Computed values

orthorhombic IrSi (Pnma), self-supporting film (orientation (001), thickness 1.26 nm), 16-atomic-layer slab, Si-terminated on both sides, unrelaxed spacing of 0.89 Å to the subsurface Ir layer by RPBE on rescaled r2SCAN geometries (remark: this method missed its lab check on elements' work functions) → Φ 4.71 eV
cubic CoAl (Pm-3m), suspended 1.74 nm diameter [110]-oriented nanowire, 84 atoms per unit cell, composition Al42Co42 by DFT (PBEsol) (remark: this method missed its lab check on elements' work functions) → Φ 4.37 eV
one Pb atom on substrate-free monolayer 1H-TaS2 with an isolated O_S point defect in the top S sublayer, adsorption from the upper side, 48 sheet atoms per supercell by rev-vdW-DF2 → E_vac − E_F on the atom's side 5.19 eV
Mo(211) surface carrying 6.2 adsorbed sulfur atoms per nm², with no termination before adsorption, A = 0.97 nm² per surface cell by r2SCAN+rVV10 (remark: r2SCAN+rVV10's magnetism here may be an artefact; this method missed its lab check on level shifts) → electron work function 4.74 eV, ΔWF vs. unmodified surface 0.54 eV
adlayer of CN on the Al termination of Ni2Al3(10-11), lateral cell area: 1.21 nm² by rev-vdW-DF2 → eΦ at an adsorbate coverage of 8.3 per nm² 5.97 eV, mean Bader partial charge summed over each adsorbate, at 8.3 adsorbates per square nanometer -1.41 e
Rh(111) surface carrying 5.4 adsorbed fluorine atoms per nm², with no termination before adsorption, A = 0.75 nm² per surface cell by RPBE//r2SCAN+rVV10 (remark: r2SCAN+rVV10 missed its lab check on level shifts; r2SCAN+rVV10's magnetism here may be an artefact) → electron work function 5.96 eV, ΔWF vs. unmodified surface 0.97 eV
cubic Cu (Fm-3m), self-supporting film (orientation (110), thickness 1.14 nm), 9-atomic-layer slab, ordered H adsorption on the top side at a coverage of 5.5 × 10¹⁴ atoms/cm² by RPBE on rescaled r2SCAN geometries (remark: this method missed its lab check on elements' work functions) → (Φ_top + Φ_bottom)/2 4.53 eV
adlayer of atomic N on Al/Cu-terminated η2-CuAl(001) (axes b < c < a), lateral cell area: 1.23 nm² by rev-vdW-DF2 (remark: the surface itself rearranges; at best metastable in rev-vdW-DF2) → eΦ at an adsorbate coverage of 11.4 per nm² 4.27 eV, mean Bader partial charge summed over each adsorbate, at 11.4 adsorbates per square nanometer -1.93 e, eΦ at an adsorbate coverage of 12.2 per nm² 4.52 eV, mean Bader partial charge summed over each adsorbate, at 12.2 adsorbates per square nanometer -1.88 e
Al3Zr (I4/mmm), free-standing 1.22 nm thick (101) film, D023 structure, 25 atomic layers, both faces Al-terminated and cut 0.49 Å above the next Al layer by RPBE on rescaled r2SCAN geometries (remark: this method missed its lab check on elements' work functions) → Φ 4.51 eV